Simulation summary

At the PET-OMAD-S (machine-learned potential) level, Cd3S2Te3Zn2 (Imm2, orthorhombic) shows a lowest optical phonon at the zone centre (negative if imaginary) of 28.24 cm⁻¹.
According to MACE-MPA-0 (machine-learned potential), RbS2Sb (P-1, triclinic) has a lowest optical phonon at the zone centre (negative if imaginary) of 21.19 cm⁻¹.
According to PET-OMat-S (machine-learned potential), AuBaMgZn (R3m, rhombohedral) has a lowest optical phonon at the zone centre (negative if imaginary) of 55.19 cm⁻¹.
At the PET-MAD-S 1.6 (machine-learned potential) level, HfP2Y (R-3m, rhombohedral) shows a lowest optical phonon at the zone centre (negative if imaginary) of 116.0 cm⁻¹.
At the EAM (force field) level, Co3Ni3W2 (R32, rhombohedral) shows a lowest optical phonon at the zone centre (negative if imaginary) of 40.00 cm⁻¹.
At the MACE-MPA-0+D3(BJ) (machine-learned potential) level, In3Al2P5 (C2) shows a lowest optical phonon at the zone centre (negative if imaginary) of 79.48 cm⁻¹.
At the PBEsol level, AcNaPb2S4 (I4/mmm, tetragonal) shows a lowest optical phonon at the zone centre (negative if imaginary) of 48.29 cm⁻¹.
According to PBEsol, Au4CuGa2Sr (R-3m, rhombohedral) has a lowest optical phonon at the zone centre (negative if imaginary) of 42.23 cm⁻¹.